First-principles data

When HfTl2Cl6 (Fm-3m) is measured, the density is 5.25 g/cm³.
Task: estimate the r2SCAN+rVV10 result for HfTl2Cl6 (space group No. 225).
Answer: density 5.49 g cm⁻³, energy relative to competing phases -91 meV/atom and cohesion energy 3.98 eV per atom

Task: estimate the r²SCAN result for VCrNaO4 (space group No. 74).
Answer: density 4.07 g cm⁻³, energy relative to competing phases 95 meV/atom and cohesion energy 5.32 eV per atom

Task: estimate the r²SCAN result for NbLi3Se4 (space group No. 215).
Answer: density 2.90 g cm⁻³, energy relative to competing phases 20 meV/atom and cohesion energy 3.83 eV per atom

Q: What does r²SCAN give for BiPt2K2 (space group No. 71)?
A: The density is 8.13 g cm⁻³, the cohesion energy is 3.34 eV per atom and the total density of states (TDOS) at E_F is 0.64 per eV per atom.

Task: estimate the PBE result for PbCl4 (space group No. 92).
Answer: density 2.88 g cm⁻³, energy relative to competing phases 40 meV/atom and cohesion energy 2.42 eV per atom

Q: What does r2SCAN+rVV10 give for KC8Br (space group No. 47)?
A: The density is 2.47 g cm⁻³, the energy relative to competing phases is 47 meV/atom, the cohesion energy is 6.76 eV per atom and the total density of states (TDOS) at E_F is 0.00 per eV per atom.

Q: What does r2SCAN+U+rVV10 give for MnSbF8 (space group No. 2)?
A: The density is 3.90 g cm⁻³ and the energy relative to competing phases is -1 meV/atom.

Task: estimate the PBE result for CrMnKCl6 (space group No. 146).
Answer: density 2.64 g cm⁻³, energy relative to competing phases 91 meV/atom and cohesion energy 3.21 eV per atom

Task: estimate the r²SCAN result for FeLa2O2S2 (space group No. 49).
Answer: density 5.20 g cm⁻³, energy relative to competing phases 6 meV/atom and cohesion energy 6.07 eV per atom

Task: estimate the r2SCAN+rVV10 result for Zr2PI2 (space group No. 166).
Answer: density 5.80 g cm⁻³, cohesion energy 5.03 eV per atom and total density of states (TDOS) at E_F 0.24 per eV per atom

Q: What does r²SCAN give for Ir2FeMn3 (space group No. 109)?
A: The density is 12.49 g cm⁻³, the energy relative to competing phases is 45 meV/atom, the cohesion energy is 5.08 eV per atom and the total density of states (TDOS) at E_F is 0.42 per eV per atom.

Q: What does r2SCAN+rVV10 give for H4P2O7 (space group P1) (no spin)?
A: The density is 1.83 g cm⁻³ and the cohesion energy is 4.51 eV per atom.